Calculated properties

We ran DFT-r2SCAN on CdMgSeTe (#123) and found that its electronic DOS in a window of about ±0.2 eV centered on the Fermi energy is 0.100 states/eV per atom.